Simulation summary

crystal & symmetry & system & theory & ⁶⁹Ga nuclear quadrupole coupling eQV_zz/h [MHz] & EFG asymmetry (V_xx − V_yy)/V_zz & net spin within the atom's Voronoi cell [electrons] & s contribution to the site's PAW-sphere spin magnetisation [electrons] & p-projected spin magnetization within the atom's PAW sphere [electrons] & d-projected spin magnetization within the atom's PAW sphere [electrons] \\
\hline
wurtzite GaN & P63mc & Fe on Ga's site next to Sn on Ga's site, charge 0, spin 2, about Cs symmetry, nucleus: Ga with 4 N at 1.91 to 1.98 Å, 3.27 Å from the atom with the most spin, mean of 2 alike & HSE06 hybrid DFT & 18.2 & 0.59 & 0.006 & 0.002 & 0.002 & 0.002 \\